We ran r2SCAN on CaTi4O9 (No. 85) and found that its magnetic moment is 0.00 μB/atom.
We ran r2SCAN on TiNb2Mn4Zn (No. 123) and found that its magnetic moment is 0.00 μB/atom.
We ran r2SCAN+rVV10 on Ag2BiXeF11 (No. 15) and found that its magnetic moment is 0.00 μB/atom.
When Y2PtP2S (No. 166) is calculated with r2SCAN+rVV10, the magnetic moment is 0.00 μB/atom.
When FeCoGe2 (No. 221) is calculated with r2SCAN, the magnetic moment is 0.30 μB/atom.
When BaSrCu2S3 (No. 4) is calculated with HSE06, the magnetic moment is 0.00 μB/atom.
We ran r2SCAN+rVV10 on CuCoIn2Se5 (P1) (remark: the magnetic order is undecided) and found that its magnetic moment is 0.01 μB/atom.
When Si2BAs (No. 112) is calculated with r2SCAN, the magnetic moment is 0.00 μB/atom.
When CeTiGe2 (No. 14) is calculated with r2SCAN (remark: the magnetic order is undecided), the magnetic moment is 0.00 μB/atom.
When NbOF (P-1) is calculated with r2SCAN, the magnetic moment is 0.00 μB/atom.
We ran r2SCANh on cubic BP and found that its magnetic moment is 0.00 μB/atom.
When ordered Ge0.25Si0.75 (No. 51) is calculated with r2SCAN, the magnetic moment is 0.00 μB/atom.